DFT results

Within HSE06 on r2SCAN geometries, an O atom (bonded to 4 Zn; 3.84 Å from the defect) at an O vacancy (charge +2; the missing O was bonded to 4 Zn; nearest metals Zn at 2.3 Å, Zn at 2.7 Å, Zn at 2.8 Å, Zn at 3.4 Å and Zn at 3.7 Å) in a-GaZnO (Ga:Zn = 1:5) (remark: such values missed their lab check; a learned potential made the glass) is found to have a ¹⁷O quadrupolar coupling constant C_Q of -3.12 MHz.

A pair made of a hafnium atom occupying a silicon lattice site and an interstitial hydrogen atom (Hf_Si–H_i) in low quartz (silica) (spin-1/2 center with charge 0 and roughly C1 symmetry) was studied in HSE06 (remark: this charge is never the stable one), where its combined contribution of all hydrogen atoms to the net spin magnetisation equals 0.81 electrons, its combined contribution of all hafnium atoms to the net spin magnetisation equals 0.01 electrons, its combined contribution of all oxygen atoms to the net spin magnetisation equals 0.18 electrons and its combined contribution of all silicon atoms to the net spin magnetisation equals 0.00 electrons.

a single Cu adatom at an A-type step on Cu(111) with Bi in every other edge site was studied in transition-state theory on PBEsol with r2SCAN+rVV10's prefactor (remark: the same calculation in r2SCAN+rVV10 missed its lab check on barriers; the adatom is metastable, as it's lower once it enters or rearranges the surface; the added element's arrangement is assumed), where its interlayer mass-transport rate per path, hopping mechanism, downward, at 25 °C equals 0.010 s⁻¹, its interlayer mass-transport rate per path, hopping mechanism, downward, at 100 °C equals 8.4 s⁻¹, its interlayer mass-transport rate per path, hopping mechanism, downward, at 250 °C equals 18000 s⁻¹ and its interlayer mass-transport rate per path, hopping mechanism, downward, at 400 °C equals 1.3e+06 s⁻¹.

an O vacancy with added H near the interface of amorphous HfO2 on amorphous InGaZn4O7 (0.2 Å into the amorphous HfO2 from interface 1) was studied in TASK (remark: one site in one model; shallow levels aren't counted; the passivant doesn't stay bonded at the defect; includes a wider rearrangement of the stack), where its q for E_VBM ≤ EF ≤ E_CBM in a-InGaZn4O7 equals 3 e.

The reaction [C6H17N2Si]* + Ru(PhEt)(Et-chd) → [C6H17N2Si]Ru(PhEt)* + Et-chd (Ru(PhEt)(Et-chd) = (1-ethyl-1,4-cyclohexadiene)(ethylbenzene)ruthenium) at a full inhibitor layer of bis(dimethylamino)dimethylsilane (bound by SiMe2(NMe2)2 → SiC6H17N2* + ½ H2; 1.9 per nm²) on Ru (0001), bare (lateral cell area 1.57 nm², under 10 Pa of gas) was studied in transition-state theory on r2SCAN+rVV10 (remark: not checked against measurements; from a constrained structure, not a true saddle; with estimated vibrations), where its Arrhenius activation energy of the surface reaction starting from the adsorbed state at 250 °C equals 2.80 eV, its log10(A / s⁻¹) for the reaction from the adsorbed state at 250 °C equals 15.0, its base-10 logarithm of the unimolecular rate constant from the adsorbed state in s⁻¹ at 250 °C equals -12.0, its log10 of the reverse rate constant in s⁻¹ at 250 °C equals 2.2 and its log10 of the reaction probability at 250 °C equals -24.7.

Within PBEsol, the close-packed A-step edge (square microfacet) on the (111) face of nickel disilicide (C1 (fluorite) structure, non-reconstructed stepped (335) surface, whole Si-Ni-Si sandwich outermost, one-layer steps between 12.1 Å terraces, energetically second most favourable edge in PBEsol halfway between the chemical potential limits, edge coordination down to 5 at Si, surplus of 1 Si per step period over crystal and terraces) (remark: the same calculation in r2SCAN+rVV10 missed its lab check) is found to have a step formation energy per period at chemical potentials midway between the elemental limits of 935 meV, a ledge energy per unit length at the centre of the chemical potential window set by the pure elements of 245.3 meV/Å, a step formation energy per period in the Ni-rich limit (μ_Ni of pure Ni) of 1273 meV and a step formation energy per period in the Si-rich limit (μ_Si of pure Si) of 597 meV.

A surface O atom (bonded to Ga, and to Mo of the adsorbate; 0.5 Å below the adsorbate-free surface's top heavy atom; one of 2 alike) beside the adsorbed product of the step O-H* + O-MoO2Cl* → (O)2MoO2* + HCl (earlier: MoO2Cl2 binds at O-H and loses Cl as HCl) on InGaZnO4 (amorphous, 6.9 surface OH per nm²) (areal coverage of 0.86 per square nanometer) was studied in r2SCAN+rVV10 (remark: one small patch, and a learned potential made the glass; the surface is metastable, as it has a lower form; the product may have lower forms), where its O–Ga bond length equals 1.86 Å and its r(O_surf–Mo_ads) equals 1.85 Å.

K on free-standing graphene with an O_4 divacancy (O substituting rim carbons) was studied in rev-vdW-DF2 on r2SCAN+rVV10 geometries (remark: the same calculation in r2SCAN+rVV10 missed its lab check), where its E_bind at the most favourable binding site, free-atom reference, positive when bound equals 1.75 eV, its transition-state energy relative to the isolated atom, for passage through the sheet equals 1.55 eV, its energy of the most strongly bound site measured from the adatom state on the pristine sheet equals -0.50 eV and its transition-state energy for passing through the sheet, relative to an adatom on the pristine sheet equals 2.80 eV.

the reactant complex (RC) of the oxidative addition W(CO)5(g) + N2H4(g) → W(NH2)2(CO)5(g) (singlet spin state) was studied in r2SCAN-D4//ωB97X-D3(BJ) (remark: not checked against measurements), where its enthalpy relative to the separated reactants at 298 K equals -144.5 kJ/mol.

A C atom (bonded to 2 C and O, and to N of the surface) of intact adsorbed acetylacetone (enol) on clean (10-10)-oriented AlN surface (areal coverage of 1.08 per square nanometer) was studied in r2SCAN on r2SCAN+rVV10 geometries (remark: at best metastable, as a reacted form is lower), where its Q_Bader of C (ground state) equals 0.66 e, its atoms-in-molecules (AIM) charge on C with the core vacancy present and its charge counted equals -0.34 e and its gain in QTAIM electron population of the adsorbate due to the core hole (exaggerates the charge transfer) equals 0.70.

Within HSE06-D3(BJ) on r2SCAN+rVV10 geometries, one CO2 molecule on free-standing monolayer h-BN with a ten-atom hole (two fused rings) whose 8 rim atoms each carry one H (the relaxed defect's two sides differ, and one is called the upper) (remark: r2SCAN+rVV10 missed its lab check on the few such cases measured) is found to have an adsorption energy (in its physisorption well on the upper side, negative if bound) of -0.174 eV.

Within r2SCAN + Landauer transport, the C11b MoSi2(110) / CsCl-type RhAl(110) junction (listed from the bottom up, matched at 8:11 surface cells, strained by up to 2.2%, each crystal's close-packed rows turned from the last one's by 13°) (remark: this method missed its lab check on sharp joins of pure metals; an idealized interface; sensitive to the cell, as the crystal has few channels) is found to have an areal resistance of 15.9 fΩ m², an average reflection probability for electrons incident from the lower MoSi2 of 58.0 %, a R̄ for electrons incident from the upper RhAl of 89.0 % and a Landauer conductance per unit cross-sectional area of 0.04626 ×10¹⁵ S/m².